With PET-OMAD-S (machine-learned potential), we obtain for Pb4 S1 Se1 Te2 in C2/m, No. 12 a mixing enthalpy with respect to R-3m Pb4SSe3 and R-3m Pb4STe3 of 1.013 meV per atom.